Calculated properties

| Formula | Space group | System | Functional | Computed maximum bandgap in the neighbourhood of the Fermi energy [eV] | Computed HOMO-LUMO gap [eV] | net spin magnetic moment per cell [μB] | Highest spin magnetic moment among all atomic sites [μB] |
|---|---|---|---|---|---|---|---|
| monoclinic ordered Hf0.25Zr0.5Ti0.25O2 | C2/m | substitutional nitrogen impurity at the oxygen site (next to 1 Hf and 2 Zr), 1 in 24 | HSE | 2.526 | 2.526 | 1 | 0.696 |